hexagonal Hf2MnAl3 in P63/mmc
functional: DFT (r2SCAN)
energy of formation: -0.49 eV/atom

triclinic KCu2TeCl8 in P-1
functional: r2SCAN+rVV10
energy of formation: -1.00 eV/atom

cubic Ra2YPuO6 in Fm-3m
functional: r2SCAN+U
energy of formation: -3.35 eV/atom

Mn2TiSi in Fm-3m
functional: DFT (r2SCAN)
energy of formation: -0.41 eV/atom

orthorhombic CsRbAgBi in Ama2
functional: r2SCAN+rVV10
energy of formation: -0.40 eV/atom

Sc6SnSi2Se3 in C2/m
functional: DFT (r2SCAN)
energy of formation: -1.28 eV/atom

tetragonal MnFeZnGa in I-4m2
functional: DFT (r2SCAN)
energy of formation: -0.14 eV/atom

rhombohedral Zr3VSe6 in R-3
functional: DFT (r2SCAN)
energy of formation: -1.48 eV/atom

hexagonal barium fluoride phosphate (Ba5(PO4)3F) in P63/m
functional: DFT (r2SCAN)
energy of formation: -3.23 eV/atom

tetragonal Co2IrAl3 in P4/mmm
functional: DFT (r2SCAN)
energy of formation: -0.71 eV/atom

orthorhombic ordered Ta1.5Nb0.5Os in Cmmm
functional: DFT (r2SCAN)
energy of formation: -0.38 eV/atom

rhombohedral Sc2H4S in R-3m
functional: DFT (r2SCAN)
energy of formation: -1.01 eV/atom

triclinic C24H30B2N2O2 in P-1
functional: r2SCAN+rVV10
energy of formation: -0.18 eV/atom

orthorhombic Rb2Ni3Se4 in Fmmm
functional: r2SCAN+rVV10
energy of formation: -0.75 eV/atom

tetragonal YFeCoSi2 in I-4m2
functional: DFT (r2SCAN)
energy of formation: -0.65 eV/atom

orthorhombic SrNiPu2N4 in Cmcm
functional: DFT (r2SCAN)
energy of formation: -1.12 eV/atom